According to optB88-vdW//rev-vdW-DF2, the reaction Ru(C2H5)Cp(CO)* → Ru(C2H5)(CO)* + (Cp)* on Ru(10-15) (remark: this method puts whole depositions too far uphill) has an energy change of the surface reaction, each species adsorbed on its own of -0.34 eV.